r2SCAN meta-GGA run on monoclinic MgCr2Pd8 (C2/m) finished: shear modulus μ = 60.7 GPa, Young's modulus of elasticity = 161 GPa, Poisson's ratio ν = 0.33, mass density = 9.93 g/cm^3, K = 155 GPa, universal anisotropy index A^U = 0.91
r²SCAN+rVV10 run on HfTi2Te6 (P-31m) finished: shear modulus μ = 20.2 GPa, Young's modulus of elasticity = 49.5 GPa, Poisson's ratio ν = 0.23, mass density = 6.74 g/cm^3, K = 27.5 GPa, universal anisotropy index A^U = 1.3
r²SCAN+rVV10 run on rhombohedral Ca2NiGa (R3m) finished: shear modulus μ = 7.0 GPa, Young's modulus of elasticity = 19.6 GPa, Poisson's ratio ν = 0.39, mass density = 3.23 g/cm^3, K = 27.4 GPa, universal anisotropy index A^U = 3.5
r2SCAN meta-GGA run on In2WO6 (P212121) finished: shear modulus μ = 61.6 GPa, Young's modulus of elasticity = 164 GPa, Poisson's ratio ν = 0.33, mass density = 7.65 g/cm^3, K = 165 GPa, universal anisotropy index A^U = 0.12